DFT results

When B1 hafnium mononitride (r2SCAN structure) is calculated with HSE06, the product ρλ of resistivity and mean free path (constant mean free path) is 6.62 ×10⁻¹⁶ Ω m².

We ran PBEsol on B33 AlZr (r2SCAN structure, axes a < c < b) and found that its product ρλ of resistivity and mean free path (constant mean free path, along a) is 7.29 ×10⁻¹⁶ Ω m², its product ρλ of resistivity and mean free path (constant mean free path, along b) is 22.4 ×10⁻¹⁶ Ω m², its product ρλ of resistivity and mean free path (constant mean free path, along c) is 20.8 ×10⁻¹⁶ Ω m² and its product ρλ of resistivity and mean free path (constant mean free path, from the conductivity's mean over directions) is 13.1 ×10⁻¹⁶ Ω m².

We ran LAK on LuNiPb in P-62m (r2SCAN structure) and found that its product ρλ of resistivity and mean free path (constant mean free path, along a) is 60.6 ×10⁻¹⁶ Ω m², its product ρλ of resistivity and mean free path (constant mean free path, along c) is 10.5 ×10⁻¹⁶ Ω m² and its product ρλ of resistivity and mean free path (constant mean free path, from the conductivity's mean over directions) is 23.4 ×10⁻¹⁶ Ω m².

When YRuGa3 in Pm-3m (r2SCAN structure) is calculated with LAK, the product ρλ of resistivity and mean free path (constant mean free path) is 22.1 ×10⁻¹⁶ Ω m².

We ran r2SCAN on Ga₂Ir in Cmcm (r2SCAN structure, axes a < c < b) and found that its product ρλ of resistivity and mean free path (constant mean free path, along a) is 9.52 ×10⁻¹⁶ Ω m², its product ρλ of resistivity and mean free path (constant mean free path, along b) is 61.2 ×10⁻¹⁶ Ω m², its product ρλ of resistivity and mean free path (constant mean free path, along c) is 53.5 ×10⁻¹⁶ Ω m² and its product ρλ of resistivity and mean free path (constant mean free path, from the conductivity's mean over directions) is 21.4 ×10⁻¹⁶ Ω m².

When BiCu in Pmma (r2SCAN structure, axes b < a < c) is calculated with r²SCAN + spin-orbit coupling (remark: without dispersion, so weakly bound layers or chains may lie too far apart), the product ρλ of resistivity and mean free path (constant mean free path, along a) is 18.8 ×10⁻¹⁶ Ω m², the product ρλ of resistivity and mean free path (constant mean free path, along b) is 18.2 ×10⁻¹⁶ Ω m², the product ρλ of resistivity and mean free path (constant mean free path, along c) is 225 ×10⁻¹⁶ Ω m² and the product ρλ of resistivity and mean free path (constant mean free path, from the conductivity's mean over directions) is 26.6 ×10⁻¹⁶ Ω m².

When Ag₂SrSi₂ in I4/mmm (r2SCAN structure) is calculated with LAK, the product ρλ of resistivity and mean free path (constant mean free path, along a) is 17.5 ×10⁻¹⁶ Ω m², the product ρλ of resistivity and mean free path (constant mean free path, along c) is 12.6 ×10⁻¹⁶ Ω m² and the product ρλ of resistivity and mean free path (constant mean free path, from the conductivity's mean over directions) is 15.5 ×10⁻¹⁶ Ω m².

When TaGe2 in P6222 (r2SCAN structure) is calculated with HSE06, the product ρλ of resistivity and mean free path (constant mean free path, along a) is 16.3 ×10⁻¹⁶ Ω m², the product ρλ of resistivity and mean free path (constant mean free path, along c) is 20.0 ×10⁻¹⁶ Ω m² and the product ρλ of resistivity and mean free path (constant mean free path, from the conductivity's mean over directions) is 17.4 ×10⁻¹⁶ Ω m².